First-principles data

revPBE run on rock-salt ScBi (Fm-3m), (110) surface, 10.5 Å film finished: calculated E_gap = 0.00 eV
DFT-r2SCAN run on B2 NiAl (Pm-3m), neutral B interstitial, 32-atom cell finished: density of electronic states g(E) within roughly 0.4 eV on either side of the Fermi level = 0.389 states/eV per atom
HSE06@PBE run on β-GaS (P63/mmc) finished: calculated Eg^dir = 2.541 eV [experiment: smallest direct gap = 2.8 eV (298 K, approximate one-photon absorption edge)]
PBE+D3(BJ) run on Sb4SeS5 (Cm) finished: cell length a = 18.38 angstrom, lattice parameter b = 3.903 angstrom, lattice parameter c = 6.760 angstrom, density = 5.013 g/cm3, average nearest-neighbor distance = 2.706 angstrom, conventional-cell β = 97.12 °
DFT-PBE run on Ga2AlN3 (Imm2), (010)-oriented surface, 4.8 Å slab finished: surface energy per unit area = 1.81 J/m²
DFT-PBEsol run on Pt2Si (P-62m), (10-10)-oriented surface, 16.9 Å slab finished: surface energy per unit area = 1.77 J/m²
DFT-HSE06 run on GeBiSbSe4 (R3m) (remark: doubtful: the step to a band edge, which was taken from another method's bands, may not hold here) finished: calculated Eg^dir = 0.196 eV
DFT (LDA) run on ZrTe2 (P-3m1), 2D sheet, layer count 4 finished: density of electronic states g(E) within roughly 0.2 eV on either side of the Fermi level = 0.344 states/eV per atom